Calculated properties

When PtAlGe in F-43m is calculated with r2SCAN meta-GGA, the real relative permittivity (n² − k²) at 633 nm is -4.2 and the Im(ε) at 633 nm is 7.7. When Zr<sub>2</sub>S<sub>2</sub>IBr in Pmm2 is calculated with r²SCAN+rVV10, the E<sub>f</sub> is -1.7 eV/atom.